Calculated properties

V4CrC4 (vanadium chromium carbide) (No. 87) by r2SCAN → bulk modulus B 224 GPa
VSiC2 (R-3m) by r2SCAN → bulk modulus B 273 GPa
LuHfCo6B4 (P6/mmm) by r2SCAN → bulk modulus B 245 GPa
SiB2P2 (R3m), no spin by r2SCAN → bulk modulus B 143 GPa
K4Cd2SnAs4 (potassium cadmium tin arsenide) (No. 121) by r2SCAN → bulk modulus B 25 GPa
NiPtGe2O6 (No. 65) by r2SCAN+U → bulk modulus B 208 GPa
Heusler ScPt2In by PBE → bulk modulus B 143 GPa
HgZrTeO6 (P42nm) by r2SCAN+rVV10 → bulk modulus B 179 GPa
NaMgSb (sodium magnesium antimonide) (No. 129) by r2SCAN → bulk modulus B 29 GPa
V4Os3Si (vanadium osmium silicide) (No. 229), spin polarisation off by r2SCAN → bulk modulus B 274 GPa
RbCaH3 (Pm-3m) by r2SCAN → bulk modulus B 26 GPa
Rb3Mg4Sb5O18 (No. 150) by r2SCAN+rVV10 → bulk modulus B 57 GPa